r2SCAN+rVV10 predicts that a cubic AlAs(110)/rhombohedral Ba3Nb2O8(01-15) junction has a work of separation of 1.30 J/m², a shortest distance across of 1.79 Å and an interface dipole of 1.44 eV.